| Formula | Space group | Functional | Volume [Å³ per atom] |
|---|---|---|---|
| Y2TaBiO8 | I-4m2 | MACE-MPA-0 (machine-learned potential) | 15.8 |